DFT results

H-covered Si(001)-(2×1) with rebonded SB step edges, apart from the reacting sites, reaction SiF4(g) → SiF3* + F* (dissociative adsorption) at two neighbouring rebonded atoms at a step's foot (bare Si and bare Si), 4.73 nm² cell / RPBE//r²SCAN+rVV10 (remark: not checked against measurements) / adsorption energy before reaction (negative if bound) 0.35 eV / energy change on going from the separated reactants to the product -1.77 eV